DFT results

Crystal; Space group; System; Functional; Remark; Result
Re2OsC; P-3m1; -; r2SCAN; -; K0 422 GPa
KGdGeTe4; P2_1, #4; -; r2SCAN+rVV10; the magnetic order is undecided; "site magnetic moment (max.) 7.05 μ_B; magnetic polarization J 0.00 T; energy change from FM to the most stable non-FM ordering 0.0 meV per magnetic atom"
WMoCl6; Fm-3m, #225; -; r2SCAN+rVV10; -; atomic volume 28.2 Å^3/atom
AcSnN; P2_1/c, #14; -; r2SCAN+rVV10; -; formation enthalpy -0.89 eV atom⁻¹
LaMgSi; I4_1md, #109; -; r2SCAN; -; atomic volume 25.6 Å^3/atom
Tl2ZnSiTe4; I-42m, #121; -; HSE06; -; calculated electronic band gap 0.88 eV
KSr3NbO6; R-3c, #167; -; r2SCAN; -; atomic volume 15.3 Å^3/atom
KLaHg2O4; C2/m, #12; -; r2SCAN; -; "rigidity modulus 13 GPa; tensile modulus 35 GPa"
Th2Al; I4/mcm; -; r2SCAN; -; atomic volume 28.2 Å^3/atom
CsAgTe; Cmcm, #63; -; HSEsol; -; total magnetic moment per atom 0.00 μB/atom
ZrSeS2; P21/m; -; HSE06; -; calculated electronic band gap 1.72 eV
Ta3S4; P-3m1, #164; -; r2SCAN+rVV10; -; formation enthalpy -1.12 eV atom⁻¹
InF; P4/nmm; -; r2SCAN+rVV10; -; formation enthalpy -1.87 eV atom⁻¹
Bi3O4Br2; Cmmm, #65; spin polarization neglected; r2SCAN+rVV10; -; formation enthalpy -1.19 eV atom⁻¹
MgCoNiGa; F-43m; -; r2SCAN; -; "site magnetic moment (max.) 1.30 μ_B; magnetic polarization J 0.00 T; absolute value of the spin polarization at EF 0.0 %; energy change from FM to the most stable non-FM ordering -90 meV per magnetic atom"
Ca2Co2GaC; Immm, #71; -; r2SCAN; -; formation enthalpy -0.19 eV atom⁻¹